ordered Ba0.5Ca0.5RuO3 (Fm-3m, No. 225)
functional: PW91
remark: doubtful: the cell and its end members may not have kept one structure
E_mix (ref. BaRuO3 and CaRuO3, both Pm-3m): 13.03 meV per atom